1. single Br dopant replacing a host atom 4.4 Å under the W(110) surface: r2SCAN+rVV10 on rescaled rev-vdW-DF2 geometries (remark: the same calculation in rev-vdW-DF2 missed its lab check on pure metals) energy to replace one tungsten atom with bromine, referred to gaseous HBr less half a molecule of H2 and to solid tungsten 5.47 eV
2. CoAl(110) slab with one Si atom substituted at the Co site 0.2 Å below its Al/Co-terminated surface: rev-vdW-DF2 (remark: this method missed its lab check on pure metals) substitution energy of Si for Co relative to solid Si and ferromagnetic bulk Co 0.20 eV, seg. energy (ref. like site at depth 4.1 Å, negative favors this site) -2.00 eV
3. single Cu-for-Rh substitution 0.5 Å deep in Si-terminated RhSi(011) (MnP prototype), indexed with b < a < c: RPBE on rescaled rev-vdW-DF2 geometries (remark: the same calculation in rev-vdW-DF2 missed its lab check on pure metals) E_f(Cu_Rh) with respect to solid Cu and Rh 1.27 eV, seg. energy (ref. like site at depth 3.3 Å, negative favors this site) -0.20 eV
4. Ag in place of one Ir atom 0.6 Å below the Si-terminated IrSi(011) surface, axes b < a < c: BEEF-vdW on rescaled rev-vdW-DF2 geometries (remark: the same calculation in rev-vdW-DF2 missed its lab check on pure metals) E_f(Ag_Ir) with respect to solid Ag and Ir 1.14 eV, seg. energy (ref. like site at depth 3.5 Å, negative favors this site) -0.47 eV
5. Al-terminated γ-TiAl(110) with one Ti atom replaced by F at a depth of 4.2 Å, indexed on the four-atom unit cell, F moves off-site on relaxation: rev-vdW-DF2 (remark: this method missed its lab check on pure metals) energy to replace one titanium atom with fluorine, referred to gaseous HF less half a molecule of H2 and to solid titanium 1.48 eV
6. single Ti-for-Al substitution in the terminating Al plane of Al3Ta(110): BEEF-vdW on rescaled rev-vdW-DF2 geometries (remark: the same calculation in rev-vdW-DF2 missed its lab check on pure metals) E_f(Ti_Al) with respect to solid Ti and Al 1.07 eV, seg. energy (ref. like site at depth 5.3 Å, negative favors this site) 0.45 eV
7. C_Al in the topmost plane of θ-CuAl2(001) (Al termination), relaxed C position: off-site: BEEF-vdW on rescaled rev-vdW-DF2 geometries (remark: the same calculation in rev-vdW-DF2 missed its lab check on pure metals) substitutional incorporation energy (C supplied by gaseous CH4 minus 2 H2, displaced Al going to crystalline Al) 2.87 eV, seg. energy (ref. like site at depth 4.7 Å, negative favors this site) -0.76 eV
8. Ge_Ni in NiSi2(111) (Si-terminated, site depth 0.7 Å), relaxed Ge position: off-site: rev-vdW-DF2 (remark: this method missed its lab check on pure metals) substitution energy of Ge for Ni relative to solid Ge and ferromagnetic bulk Ni 1.72 eV, seg. energy (ref. like site at depth 3.8 Å, negative favors this site) -2.01 eV
9. Sb_Ti in Al3Ti(110) (Al-terminated, site depth 4.0 Å), relaxed Sb position: off-site: RPBE on rescaled rev-vdW-DF2 geometries (remark: the same calculation in rev-vdW-DF2 missed its lab check on pure metals) energy change on replacing one titanium atom with antimony drawn from gaseous SbH3 less 3/2 H2, the removed atom going to solid titanium 1.34 eV
10. Si in place of one Al atom 2.4 Å below the Al(111) surface: BEEF-vdW on rescaled rev-vdW-DF2 geometries (remark: the same calculation in rev-vdW-DF2 missed its lab check on pure metals) E_f(Si_Al) with respect to solid Si and Al 0.46 eV, seg. energy (ref. like site at depth 4.7 Å, negative favors this site) -0.04 eV
11. Ta at an W site in a-W2N, unweighted average over sites: r²SCAN (remark: not checked against measurements; a learned potential made the glass) substitution energy relative to bulk Ta and bulk W -0.68 eV
12. substitutional S at the Co site 0.1 Å below the Co/Si-terminated CoSi(100) surface, relaxed S position: off-site: RPBE on rescaled rev-vdW-DF2 geometries (remark: the same calculation in rev-vdW-DF2 missed its lab check on pure metals; the clean slab may be magnetic; metastable, as the impurity lies lower away from the site) substitution energy with S referenced to gas-phase H2S minus H2 and Co to ferromagnetic bulk Co 0.29 eV
13. substitutional P at the Ni site 0.1 Å below the Ni/Si-terminated NiSi(010) surface, unit cell with b < a < c, P leaves the site during geometry optimization: r2SCAN+rVV10 on rescaled rev-vdW-DF2 geometries (remark: the same calculation in rev-vdW-DF2 missed its lab check on pure metals; metastable, as a structure with a displaced host atom lies lower) substitutional formation energy E_f (μ_P from gaseous PH3 minus 3/2 H2, μ_Ni from ferromagnetic solid Ni) 0.05 eV, seg. energy (ref. like site at depth 5.0 Å, negative favors this site) -2.97 eV
14. Si in place of one Ru atom 4.4 Å below the Ru(10-11) surface: RPBE on rescaled rev-vdW-DF2 geometries (remark: the same calculation in rev-vdW-DF2 missed its lab check on pure metals) E_f(Si_Ru) with respect to solid Si and Ru -0.41 eV
15. Hf in place of one Cu atom 2.1 Å below the Cu(111) surface: r2SCAN+rVV10 on rescaled rev-vdW-DF2 geometries (remark: the same calculation in rev-vdW-DF2 missed its lab check on pure metals) E_f(Hf_Cu) with respect to solid Hf and Cu 0.35 eV, seg. energy (ref. like site at depth 4.1 Å, negative favors this site) -0.11 eV
16. Hf-substituted Ir(100) (one host atom replaced in the top layer): rev-vdW-DF2 (remark: this method missed its lab check on pure metals; the real surface reconstructs, unlike this one) E_f(Hf_Ir) with respect to solid Hf and Ir -2.80 eV, seg. energy (ref. like site at depth 3.8 Å, negative favors this site) -0.56 eV
17. C in place of one Ti atom 2.2 Å below the TiN(100) surface, C relaxes off the site: rev-vdW-DF2 (remark: this method missed its lab check on pure metals; metastable, as a structure with a displaced host atom lies over 1 eV lower) substitutional incorporation energy (C supplied by gaseous CH4 minus 2 H2, displaced Ti going to crystalline Ti) 8.26 eV
18. Ni at an Zr site in a-Ni50Zr50, unweighted average over sites: r²SCAN (remark: not checked against measurements; a learned potential made the glass; only 2 sites gave a value) substitution energy relative to bulk Ni and bulk Zr 0.27 eV
19. W at an Ta site in a-Ta4N5, unweighted average over sites: r²SCAN (remark: not checked against measurements; a learned potential made the glass) substitution energy relative to bulk W and bulk Ta 1.76 eV
20. carbon replacing one silicon atom 0.5 Å beneath the C54-phase TiSi2(131) surface terminated by silicon and titanium, lattice parameters a < b < c: rev-vdW-DF2 (remark: this method missed its lab check on pure metals; a host atom moved far off its site) substitutional incorporation energy (C supplied by gaseous CH4 minus 2 H2, displaced Si going to crystalline Si) 2.68 eV, seg. energy (ref. like site at depth 4.6 Å, negative favors this site) -1.41 eV
21. F in place of one Mo atom 0.6 Å below the Si-terminated Mo3Si(110) surface, F relaxes off the site: RPBE on rescaled rev-vdW-DF2 geometries (remark: the same calculation in rev-vdW-DF2 missed its lab check on pure metals; metastable, as the impurity lies lower away from the site) energy to replace one molybdenum atom with fluorine, referred to gaseous HF less half a molecule of H2 and to solid molybdenum 1.88 eV, seg. energy (ref. like site at depth 4.1 Å, negative favors this site) -1.85 eV
22. Si substituting for one Ta atom at a depth of 3.3 Å in Si-terminated TaSi2(10-12): RPBE on rescaled rev-vdW-DF2 geometries (remark: the same calculation in rev-vdW-DF2 missed its lab check on pure metals; metastable, as a structure with a displaced host atom lies lower) E_f(Si_Ta) with respect to solid Si and Ta 3.44 eV, seg. energy (ref. like site at depth 4.2 Å, negative favors this site) -0.46 eV
23. arsenic incorporated at one Al lattice site 2.8 Å beneath the RuAl(100) surface (Al-terminated): RPBE on rescaled rev-vdW-DF2 geometries (remark: the same calculation in rev-vdW-DF2 missed its lab check on pure metals) energy change on replacing one aluminum atom with arsenic drawn from gaseous AsH3 less 3/2 H2, the removed atom going to solid aluminum 0.61 eV, seg. energy (ref. like site at depth 5.8 Å, negative favors this site) 0.30 eV
24. single S dopant replacing a host atom 2.1 Å under the Mo(110) surface: rev-vdW-DF2 (remark: this method missed its lab check on pure metals) reaction energy for substituting S for Mo, consuming H2S(g) and releasing H2(g) and Mo(s) 1.09 eV, seg. energy (ref. like site at depth 4.4 Å, negative favors this site) 0.17 eV